Simulation summary

Formula & Symmetry & Case & Theory & Remark & Isotropic hyperfine coupling constant of ¹⁷⁷Hf [MHz] & Dipolar ¹⁷⁷Hf hyperfine coupling constant T (A∥ = a$_{iso}$ + 2T) [MHz] \\
\hline
HfO2 & Pca21 & C on O's site next to Ta on Hf's site, charge 0, spin 1/2, on the O site with 3 Hf at a mean 2.10 Å, about C1 symmetry, nucleus: Hf with 6 O at 2.04 to 2.27 Å and 1 C at 2.24 Å, 2.24 Å from the atom with the most spin & PBEsol on HSE06 geometries & hardly checked against measurements for such a metal; this charge is never the stable one; the electron may be partly the host's own; the isotropic part lacks core polarization & -8.21 & 0.92 \\